Computed values

ScAuMgO3 in R-3m by HSE => calculated energy band gap 3.1 eV
Ta3Sn3Ga4S20 in P1 by r²SCAN => heat of formation -0.7 eV per atom